Ta4Mo3 (P6/mmm, hexagonal) was studied in DFT (LDA), where its density of states N(E) averaged over approximately EF ± 0.4 eV equals 0.813 states/eV per atom.

Within DFT-r2SCAN, In2Al5N4As3 (R3m) is found to have a density of states N(E) averaged over approximately EF ± 0.4 eV of 0.191 states/eV per atom.

marcasite-type RuN2 was studied in DFT-HSE06, where its density of states N(E) averaged over approximately EF ± 0.4 eV equals 0.247 states/eV per atom.

Within HISS, LaYBi (Fmmm, orthorhombic) is found to have a density of states N(E) averaged over approximately EF ± 0.4 eV of 0.726 states/eV per atom.

Within rVV10, TaTi2Fe3Co3Si3 (Imm2) is found to have a density of states N(E) averaged over approximately EF ± 0.4 eV of 0.490 states/eV per atom, a near-EF spin polarization of 76.46 % and a maximum local spin moment of 0.765 Bohr magnetons.

Within DFT (LDA), Ta3NbSe8 (R-3m, rhombohedral) is found to have a density of states N(E) averaged over approximately EF ± 0.4 eV of 0.493 states/eV per atom.

MnFePt4Ni4 (P2/m) was studied in DFT-r2SCAN (remark: not the ground state), where its density of states N(E) averaged over approximately EF ± 0.4 eV equals 0.907 states/eV per atom, its near-EF spin polarization equals -46.76 %, its highest phonon frequency at q = 0 for the cell used in the calculation equals 316.9 cm⁻¹, its maximum local spin moment equals 3.673 Bohr magnetons and its energy of mixing ΔE_mix (reference states: FePt2Ni2 and MnPt2Ni2, both in space group R-3m) equals -2.415 meV/atom.

Hf3ZrGe4 (Cm, monoclinic) was studied in rev-vdW-DF2, where its density of states N(E) averaged over approximately EF ± 0.4 eV equals 0.364 states/eV per atom.

WCr5 (Cmmm, orthorhombic) was studied in DFT-r2SCAN (remark: doubtful: two programs disagree under PBEsol), where its density of states N(E) averaged over approximately EF ± 0.4 eV equals 0.227 states/eV per atom.

ZrTiSe4 (P2/m, monoclinic) was studied in rVV10, where its density of states N(E) averaged over approximately EF ± 0.4 eV equals 0.299 states/eV per atom and its highest phonon frequency at q = 0 for the cell used in the calculation equals 263.7 cm⁻¹.

ScCoC2 (Amm2, orthorhombic) was studied in N12, where its density of states N(E) averaged over approximately EF ± 0.4 eV equals 0.403 states/eV per atom.

gamma-TiAl (P4/mmm, tetragonal) was studied in SG4, where its density of states N(E) averaged over approximately EF ± 0.4 eV equals 0.900 states/eV per atom.